* amorphous InGaZnO₄ with a low mass density of 4.75 g cm⁻³, In atom (bonded to 6 O; 3.85 Å from the defect) at interstitial H (charge -1; as H on metal; nearest metals In at 1.7 Å, Zn at 3.2 Å, Ga at 3.4 Å, Ga at 3.7 Å and Zn at 3.8 Å): r2SCAN (remark: such values missed their lab check, which had only other elements; a learned potential made the glass; usually not the lowest form at this charge) C_Q (e²qQ/h) of ¹¹⁵In 384 MHz, EFG tensor asymmetry 0.64